According to r²SCAN, Ca:Hf0.5Zr0.5O2 in the antipolar Pbca phase, 3.12 cation% Ca, with compensating V_O on 1.56% of O sites (clamped to the polar phase's (111) plane at -3% biaxial strain, in its own lowest orientation, one quasi-random Zr16Hf15CaO63 cell) (remark: not checked against measurements) has a shortest edge of the pseudocubic cell of 4.985 Å, a middle edge of the pseudocubic cell of 5.055 Å and a longest edge of the pseudocubic cell of 5.199 Å.
According to PBEsol ΔSCF on r2SCAN+rVV10 geometries, a C atom (in C2F3O2; bonded to 2 O and C) of the adsorbed product of the step OH* + CF3COOH → O2CCF3* + H2O on MgO(111) (hydroxylated, bridging OH: 13.1 nm⁻²) (coverage 1.09 per nm²) (remark: not checked against measurements; the product may have lower forms; less sure, as electrons probably drifted into a level that the hole pulls down) has a core-level C 1s binding-energy shift (relative to C bonded to 2 O and C in gaseous CF3COOH) of -4.51 eV.
According to HISS, Ag on Hf's site in monoclinic HfO2 (P21/c) (net spin 1 μB at charge +2 and 0 μB at charge +1, in a metastable form at charge +1) (remark: such values missed their lab check) has a vertical emission energy if radiative (electron capture at charge +2) of 4.52 eV.
At the harmonic transition-state theory on r2SCAN+rVV10//rev-vdW-DF2 level, the reaction SiF2* → SiF* + F* on Si/Ti-terminated Ti5Si3(0001) (remark: the same calculation in rev-vdW-DF2 missed its lab check on barriers; run without spin, with rev-vdW-DF2's change with spin added; the program warned about an electronic state; the barrier may be too low, as DFT didn't follow the whole path) shows a log10 of the forward rate constant in s⁻¹ (200 °C) of 6.8, a log10 of the forward rate constant in s⁻¹ (300 °C) of 8.1, a log10 of the forward rate constant in s⁻¹ (400 °C) of 8.9, a log10 of the backward rate constant in s⁻¹ (300 °C, per site at unit coverages) of 1.6 and a log10 of the reaction probability per collision from the gas (300 °C) of 0.0.
At the r2SCAN+rVV10 level, one Rh atom on substrate-free monolayer 1H-MoSe2 with a Mo-centred vacancy complex that includes all six Se neighbours, three from each face (remark: not checked against measurements; the empty opening is metastable; the atom falls into the opening, which then holds it; a hop in from further out wasn't calculated; leaving the opening costs more) shows a barrier to pass through the sheet from where it lands of 0.00 eV.
At the HSE06 level, the Cr_{Al} defect in alpha-alumina (charge 0, spin 3/2, about C3 symmetry, nucleus: Al with 6 O at 1.85 to 1.97 Å, 3.49 Å from the atom with the most spin, mean of 3 alike) (remark: the isotropic part lacks core polarization) shows an isotropic ²⁷Al hyperfine coupling a of 1.56 MHz and an axial ²⁷Al hyperfine coupling b (A∥ = a + 2b) of 0.55 MHz.
According to scalar-relativistic Hartree-Fock, a single gas-phase pair of neutral K atoms (lowest electronic state found, classical scattering by the repulsive part of the potential, by centre-of-mass energy) (remark: not checked against measurements) has a momentum-transfer cross section (at 100 eV) of 4.02 Å², a momentum-transfer cross section (at 300 eV) of 2.12 Å², a momentum-transfer cross section (at 1000 eV) of 0.946 Å² and a momentum-transfer cross section (at 3000 eV) of 0.408 Å².
At the PBEsol level, carbon atoms randomly occupying nitrogen lattice sites in HfN (hafnium nitride) (#225) (12.0 per 100 lattice sites, or 24% of the N sites) shows a density of 13.8 g/cm³ and a volume change from the perfect crystal with as many sites (uncertain by 0.5 points or more) of 2.0 %.
At the rev-vdW-DF2 level, Al(EtCp)I2 adsorbed on Al/Co-terminated CoAl(110) (remark: a bond is so stretched that an adsorbate may be little more than its pieces; some starts fell apart, so it may be short-lived) shows a shortest bond from adsorbate Al to surface Co of 2.31 Å, a shortest bond from adsorbate Al to surface Al of 2.57 Å, a shortest bond from adsorbate C to surface Co of 2.05 Å, a shortest bond from adsorbate C to surface Al of 2.32 Å, a shortest bond from adsorbate I to surface Co of 2.60 Å and a shortest bond from adsorbate I to surface Al of 3.04 Å.
According to r2SCAN on HSE06 geometries, the (V_{C} + V_{C}) complex in cubic diamond (carbon) (charge 0, spin 1, about C2 symmetry, nucleus: C with 4 C at 1.54 to 1.55 Å, 2.43 Å from the atom with the most spin, mean of 2 alike) (remark: the ground state is unsure; may be spin-contaminated; in a test radical the isotropic part was over 25% off the all-electron value) has an isotropic ¹³C hyperfine coupling a of 16.1 MHz and an axial ¹³C hyperfine coupling b (A∥ = a + 2b) of 2.19 MHz.
According to PBE0-D3(BJ)//ωB97X-D3(BJ), the fragmentation of gaseous GaF(OH)2 into GaF(OH) and OH⁻ upon electron capture (remark: not checked against measurements) has a thermochemical threshold energy at 0 K of 2.54 eV.
At the PBEsol ΔSCF on r2SCAN+rVV10 geometries level, a Cl atom (in Cl3Hf; bonded to Hf; one of 3 alike) of the adsorbed product of the step O-H* + HfCl4 → O-HfCl3* + HCl on hydroxylated bixbyite In2O3(111), with 3.4 bridging OH per nm² (coverage 0.56 per nm²) (remark: not checked against measurements; the product may have lower forms) shows a core-level Cl 2p3/2 binding-energy shift (relative to Cl bonded to Hf in gaseous HfCl4) of -3.03 eV.
At the LAK level, SrGa2 (strontium digallide) (#191) (r2SCAN structure) shows a mean Fermi velocity of 6.54 ×10⁵ m/s.
According to HSE06-D3(BJ)//r2SCAN+rVV10 with a CCSD(T) cluster correction, the reaction N-SiH2Cl* + NH2 → N-SiHCl* + NH3 (hydrogen abstraction by a radical; following N-H* + SiH2Cl2 → N-SiH2Cl* + HCl; the grafted Si is bonded to one NH of the surface) on β-Si3N4(0001) with 6.0 NH2 and 6.0 NH per nm² (1.50 nm² cell) (remark: not checked against measurements) has an activation barrier (from the adsorbed state) of 0.27 eV, a transition-state energy (relative to the separated reactants) of 0.07 eV, a reverse barrier (from the adsorbed products) of 1.02 eV and an overall barrier (largest rise from any state to a later one, desorption included) of 0.27 eV.
According to ωB97M(2) with measured sublimation enthalpies and rev-vdW-DF2's formation energy of the solid, the reaction Pt(CH3)3Cp(g) + SiH4(g) → PtSi(s) + CpH(g) + 3/2 C2H4(g) + 3 H2(g) (remark: the same calculation in ωB97M-V missed its lab check) has a reaction enthalpy at 298 K of -1.42 eV.
According to r²SCAN, a substitutional chlorine impurity (Cl_O) in amorphous In-Ga-Zn-O of composition In:Ga:Zn = 1:2:1 (at an O site originally bonded to Ga at 1.86 Å, In at 2.06 Å, In at 2.16 Å, Fermi level at the conduction band minimum, against ½Cl2 and ½O2) (remark: a learned potential made the glass; not checked against measurements; one site in one model; may include the glass's own relaxation) has a formation energy (charge +1) of 1.59 eV.
According to ωB97M-V//r2SCAN+rVV10, HfCl4 adsorbed on a full inhibitor layer of aniline (bound by aniline + OH* → C6H6N* + H2O; 2.3 per nm²), less one molecule per cell, on m-ZrO2(-111) hydroxylated with 4.5 bridging OH nm⁻² (1.33 nm² cell) (remark: not checked against measurements; includes a rearrangement of the surface) has a molecular adsorption energy (negative if bound) of -3.19 eV.
At the HISS level, H interstitial in amorphous In-Ga-Zn-O (In:Ga:Zn = 1:1:2) (162-atom sample no. 3, Fermi level at the conduction band minimum, against ½H2) (remark: a learned potential made the glass; the activation energy is too high, to judge by measurements; the highest saddle's energy is only estimated) shows a lowest formation energy plus long-range migration barrier (charge +1) of 0.61 eV.
According to r2SCAN+rVV10, originally unterminated anatase TiO2(101) in which 0.9 oxygen atoms per nm² have each been exchanged for 2 bromine (1.16 nm² cell) (remark: from a provisional projection) has a mean Br-Ti ICOHP (added Br bonded to 2 Ti) of -2.57 eV and a mean Br-Ti bond order ICOBI (added Br bonded to 2 Ti) of 0.53.
At the r2SCAN+rVV10 with HSE06 band edges level, the C_{i} defect in cubic aluminum antimonide (remark: a lower state may be missing; spin-orbit coupling matters here, and is left out; a charge may not be stable) shows a transition level above valence band (0/-1) of 1.07 eV, a transition level below conduction band (0/-1) of 0.68 eV, a transition level above valence band (-1/-2) of 1.22 eV and a transition level below conduction band (-1/-2) of 0.54 eV.
According to r2SCAN+rVV10 on rescaled PBEsol geometries, the (5 4 -1) surface of NiAl (Pm-3m) (unreconstructed, vicinal to (110)) (remark: not checked against measurements) has a surface energy of 2.21 J/m2.
According to rev-vdW-DF2, the band of the symmetric Ge-H stretch of GeH3 bonded to Si (one mode per cell) at the reacting site after the step GeH4(g) → GeH3* + H* (at two neighbouring top atoms (bare Si and bare Si)) on Si(111) with adsorbed H covering the rest of the surface (1.2 nm² cell) (remark: the product may have lower forms) has a harmonic wavenumber of 2041 cm-1.
According to r2SCAN+rVV10, wurtzite AlN doped with 16.7% La on the cation sites ((0001) film at -3% biaxial strain, one quasi-random Al40La8N48 cell, uniform polarization reversal through the layered hexagonal structure) has a volume per cation site (at the transition state) of 24.48 Å³, a c/a ratio (at the transition state) of 1.812 and a calculated band gap (at the transition state) of 1.54 eV.
According to PBEsol ΔSCF on r2SCAN+rVV10 geometries, a surface O atom (bonded to H and 2 Ir; 0.4 Å above the adsorbate-free surface's top heavy atom) beside the adsorbed product of the step RuCp2 → C10H9Ru* + H* (RuCp2 dissociates at a C-H bond of a ring) on Ir(111), with a quarter layer of O in fcc hollows (2×2) (coverage 0.98 per nm²) (remark: its lab check passed, but had no case like this; the product may have lower forms) has a core-level O 1s binding energy (from the Fermi level, calibrated to one measured line) of 530.51 eV.